Crystal  Symmetry  Case  Functional  Result  experimental value
ZrPtPb  F-43m  -  DFT-r2SCAN  density 12.12 g/cm³; mean distance to the nearest neighbour 2.801 Å; lattice constant a 6.468 Å; mean distance from the Pb site to its 4 nearest neighbours 2.801 Å  -
Sr2RuH6  Fm-3m  +2% biaxial strain in the (001) plane  DFT-r2SCAN  density 4.156 g/cm³; mean distance to the nearest neighbour 1.939 Å; shortest distance from Ru to its first shell of neighbours 1.718 Å; longest distance from Ru to its first shell of neighbours 1.719 Å; strain normal to the (001) plane -0.854 %  unstrained Sr2RuH6 (fluorite-type metal lattice, Fm-3m): density 4.25 g/cm³
Au₃InSb  No. 187  -  DFT-r2SCAN  density 12.32 g/cm³; mean distance to the nearest neighbour 2.752 Å; lattice constant a 4.728 Å; lattice constant c 5.760 Å; mean distance from the Au site to its 11 nearest neighbours 3.031 Å  -
ZrMnCoGe  No. 216  (001) in-plane biaxial strain of +3%  DFT-HSE06  density 8.249 g/cm³; mean distance to the nearest neighbour 2.630 Å; shortest distance from Zr to its first shell of neighbours 2.630 Å; longest distance from Zr to its first shell of neighbours 2.630 Å; strain normal to the (001) plane -1.733 %  -